Simulation summary

We ran r²SCAN on In3BP4 (Imm2) and found that its energy of formation is 0.09 eV per atom.

We ran PET-OMAD-S (machine-learned potential) on In2AlNAs2 (P-3m1) and found that its energy of formation is 0.07 eV per atom.

When CdHg3ZnTe5 (R3m) is calculated with SOGGA11, the energy of formation is -0.35 eV per atom.

When the sodium silver arsenide Na5AgAs2 (R-3m) is calculated with PET-OMat-S+D3(BJ) (machine-learned potential), the energy of formation is -0.39 eV per atom.

When FeMoCo16 (C2/m) is calculated with HSE06 (remark: doubtful: it includes the strain energy of another functional's geometry), the energy of formation is -0.07 eV per atom.

When CaAg2C2O6 (P-3) is calculated with LDA (remark: doubtful: it includes the strain energy of another functional's geometry), the energy of formation is -1.58 eV per atom.

When Hf4Mn (I4/m) is calculated with HSE06, the energy of formation is 0.24 eV per atom.

When MgHg6Se5Te2 (R3m) is calculated with PBEsol, the energy of formation is -0.28 eV per atom.